baddeleyite (zirconium(IV) oxide), complex of chlorine on the oxygen site and an oxygen monovacancy, charge 0, spin 1/2, on the O site with 3 Zr at a mean 2.09 Å and the O site with 3 Zr at a mean 2.09 Å, about C1 symmetry, nucleus: Zr with 7 O at 2.06 to 2.25 Å, 3.36 Å from the atom with the most spin | DD-PBE0 on HSE06 geometries (remark: hardly checked against measurements for such a metal; the orbital term is left out, and may be large; the isotropic part lacks core polarization) | ⁹¹Zr dipolar hyperfine term T (A∥ = a_iso + 2T) 0.70 MHz